DFT results

Cd substituting for Ag in KAgF6 (R-3m) (1 in 4) was studied in HSE06, where its calculated largest gap near E<sub>F</sub> equals 0.909 eV, its calculated occupied-unoccupied gap equals 0.712 eV, its total magnetization of the cell equals 3 μB and its largest single-site spin moment (m<sub>max</sub>) equals 0.417 μB.
Neutral Va<sub>S</sub> in Zn<sub>4</sub>STe<sub>3</sub> (R3m) (32-atom supercell) was studied in r2SCAN, where its mean radial shift ⟨Δr⟩ of the defect's first neighbours (negative if inward) equals 0.044 Å and its maximum atomic displacement in the host lattice equals 0.731 Å.
Rb<sub>4</sub>K<sub>4</sub>Ag<sub>4</sub>As<sub>3</sub>P (Cm) was studied in PET-OMAD-S+D3(BJ) (machine-learned potential), where its compression modulus equals 26 GPa.
Within r2SCAN+rVV10, neutral O<sub>i</sub> in Ca<sub>3</sub>Cu<sub>2</sub>O<sub>5</sub> (Immm) (50-atom supercell) is found to have a DOS within ~0.4 eV of E<sub>F</sub> of 0.199 states/eV per atom.
A neutral Sn-on-Si antisite (3-fold site) in GeSi2C2Sn (P63mc) (36-atom cell, from the pure elements) was studied in HSE06 (remark: doubtful: it includes the strain energy of another functional's geometry), where its formation enthalpy equals -0.2 eV.
Within PET-OMAD-S+D3(BJ) (machine-learned potential), In3AlSbP2As (Ima2) is found to have a Voigt–Reuss–Hill shear modulus of 25.71 GPa, a VRH Young's modulus of 67.84 GPa, a maximum zone-centre phonon frequency ω<sub>max</sub> of the modelled cell of 373.6 1/cm, a formation energy referenced to the Amm2 phases of In<sub>3</sub>AlP<sub>3</sub>As and In<sub>3</sub>AlSb<sub>3</sub>As of 27.64 meV/atom, an isotropic Poisson ratio (VRH) of 0.319 and a Vickers hardness (empirical model) of 3.882 GPa.
Within r2SCAN, the (11-20) trigonal PdBaSbO6 surface (P312) (5.3 Å thick film) is found to have a DOS within ~0.2 eV of E<sub>F</sub> of 0.573 states/eV per atom.
Hf<sub>W</sub> in WAs<sub>2</sub> (C2/m) (site fraction 1/12) was studied in r2SCAN, where its ΔE<sub>sub</sub> equals -2.1 eV.
Neutral Va<sub>Al</sub> (4-fold site) in Ba<sub>2</sub>MgAl<sub>3</sub>Ge<sub>4</sub> (P-4m2) (30-atom supercell) was studied in SCAN, where its DOS within ~0.4 eV of E<sub>F</sub> equals 0.181 states/eV per atom.
The (100) facet of K<sub>5</sub>H<sub>4</sub>F (Immm) (t<sub>film</sub> = 7.8 Å) was studied in HISS, where its calculated E<sub>g</sub>^dir equals 4.055 eV.
Within HISS, a sheet of SiTe (R-3m) (1 layer) is found to have a DOS within ~0.2 eV of E<sub>F</sub> of 0.079 states/eV per atom.
Within MACE-MPA-0 (machine-learned potential), rock-salt InSe is found to have a compression modulus of 34 GPa. Measurements on it find a bulk modulus of 51.2 GPa (rock-salt, high-pressure phase, equation of state extrapolated to zero pressure, powder XRD).
Within PET-OMat-S (machine-learned potential), Ti<sub>6</sub>IrCo (I4/mmm) is found to have an atomic volume of 16 Å³/atom.
Within PBEsol, neutral Va<sub>O</sub> (site 1 of 3) in LaInO<sub>3</sub> (P2<sub>1</sub>/m) (30-atom supercell) is found to have a calculated largest gap near E<sub>F</sub> of 1.637 eV and a calculated occupied-unoccupied gap of 1.637 eV.
Neutral Va<sub>Te</sub> (site 2 of 2) in La<sub>8</sub>SnBi<sub>3</sub>Te<sub>4</sub> (R-3m) (32-atom supercell) was studied in r2SCAN, where its DOS within ~0.4 eV of E<sub>F</sub> equals 0.487 states/eV per atom.
Ni<sub>2</sub>InSn<sub>3</sub> (Pn-3m) was studied in LDA (remark: doubtful: it includes the strain energy of another functional's geometry), where its formation energy referenced to the Fm-3m phases of NiSn<sub>2</sub> and NiIn<sub>2</sub> equals -28.40 meV/atom.